First-principles data

When the reaction CHO2* + H2 → HCOOH + H* at a full inhibitor layer of HCOOH (bound by HCOOH + OH* → CHO2* + H2O; 4.5 per nm²) on amorphous Al₂O₃ with 7.2 OH per 100 Å² of surface (1.11 nm² cell, gas at 10 Pa) is calculated with transition-state theory on ωB97M-V//r2SCAN+rVV10 (remark: r2SCAN+rVV10 missed its lab check on layers' densities and losses; one patch of a glass that a learned potential made; the loss may only thin the layer; the slab has a lower form), the log₁₀ of the net reaction rate per surface site (s⁻¹) at 150 °C, side reactions ignored is -19.1, the log₁₀ of the net reaction rate per surface site (s⁻¹) at 250 °C, side reactions ignored is -14.0, the log₁₀ of the net reaction rate per surface site (s⁻¹) at 350 °C, side reactions ignored is -10.6 and the log₁₀ of the net reaction rate per surface site (s⁻¹) at 450 °C, side reactions ignored is -8.4.

We ran r2SCAN on a Si antisite on the C site next to interstitial F (Si_C–Fᵢ) in 4H-SiC (4H polytype, charge +1, Cs symmetry, local vibrational mode: the highest of 2, in a phonon gap) (remark: its lab check passed, but had no case like this) and found that its vibrational frequency in the harmonic approximation is 704 cm⁻¹ and its ω_harm (defect ²⁸Si → ³⁰Si) is 698 cm⁻¹.

We ran r2SCAN on an H atom (neighbours Zn at 1.72 Å (which has 3 O), Zn at 1.81 Å (4 O), Zn at 1.92 Å (4 O); nearest O at 2.60 and 2.65 Å) at interstitial H (charge -1; as H on metal; nearest metals Zn at 1.7 Å, Zn at 1.8 Å, Zn at 1.9 Å, Ga at 3.1 Å and Ga at 3.5 Å) in a-GaZnO (Ga:Zn = 2:1) (remark: such values missed their lab check, which had only other elements; a learned potential made the glass; usually not the lowest form at this charge; includes a lasting rearrangement of the glass) and found that its ²H quadrupole coupling constant C_Q is 0.047 MHz and its η_Q is 0.59.

When a C atom (in C2H6N; bonded to 3 H and N; one of 2 alike) of reacted Ta(NMe2)5 (split into C8H24N4Ta (on Mo) and C2H6N (on Mo)) on uncovered (110) face of molybdenum (coverage 0.89 per nm²) is calculated with r2SCAN ΔSCF on r2SCAN+rVV10 geometries (remark: its lab check passed, but had no case like this; other products may be lower), the C 1s binding energy (referenced to the Fermi level, calibrated to one measured line) is 285.43 eV.

When gaseous P(OEt)⁺ (doublet, cation of: ethoxophosphorus) is calculated with ωB97X-D3(BJ), the P–O distance is 1.512 angstrom.

We ran r2SCAN+SOC + Boltzmann transport with a constant mean free path on Al₂Ta₃C [P4₁32, #213] (r2SCAN structure) (remark: the same calculation in r2SCAN missed its lab check) and found that its low-field Hall coefficient R_0 at T = 295 K is -16.5 ×10⁻¹⁰ m³/C.

When the reaction O-H* + Ru(cymene)(chd) → O-Ru(chd)(cymene·H)* (Ru(cymene)(chd) = (1,3-cyclohexadiene)(p-cymene)ruthenium) on β-Si₃N₄(0001) surface terminated with 6.0 OH nm⁻² and 6.0 NH nm⁻² (1.50 nm² cell, gas at 10 Pa) is calculated with transition-state theory on optB88-vdW//r2SCAN+rVV10 (remark: r2SCAN+rVV10 missed its lab check on sticking probabilities; a lower path may exist; the saddle may be that of another motion; the slab has a lower form; with estimated vibrations), the log k (base 10, k in s⁻¹) for the surface reaction from the adsorbed state at 250 °C is -0.9.

We ran r2SCAN-D4//ωB97X-D3(BJ) on the gas-phase dissociative electron attachment e⁻ + GeCl2(NHMe2) → GeCl2⁻ + HNMe2 (remark: not checked against measurements) and found that its thermochemical threshold at 0 K is -0.33 eV.

We ran ωB97M-V//ωB97X-D3(BJ) on gaseous WHF2 (name: difluorohydridotungsten) (remark: a ground state's spin is unsure) and found that its contribution of tungsten 5d atomic orbitals to the molecular orbital holding the excess electron in the relaxed anion is 55 %, its contribution of tungsten 6s atomic orbitals to the molecular orbital holding the excess electron in the relaxed anion is 40 % and its r_rms (added-electron orbital, anion at its optimized geometry) is 1.8 angstrom.

When the reaction Si-O + H2 → Si-H + H-O of one molecule with one Si-O bond in OH-containing amorphous SiO₂ (OH/Si molar ratio 1/6, cell composition Si₃₆O₇₅H₆) (at one 1.61 Å bond picked as typical, with the attacked Si bonded to 4 O, and the leaving O to 2 Si at an angle of 157° to the bond, at the transition state) is calculated with r2SCAN+rVV10 (remark: the glass is a bond-switching model), the Bader charge on the attacked Si atom is 3.21 e, the Bader charge of the leaving oxygen is -1.52 e, the net Bader charge on the reacting molecule's attacking H is -0.59 e and the QTAIM charge of the transferred H atom is 0.55 e.

We ran r2SCAN+rVV10 on MoCl5 adsorbed on clean (0001) facet of Ru (1.01 nm² cell) and found that its adsorption energy of the intact molecule, negative when bound is -5.96 eV.

We ran rev-vdW-DF2 on the reaction Mo(N(CH3)2)(NH2)* → Mo(N(CH3)2)(NH)* + H* on Mo/N-terminated β-Mo2N(001) (remark: this method puts whole depositions too far uphill) and found that its ΔE of reaction with adsorbates at infinite separation is -0.09 eV.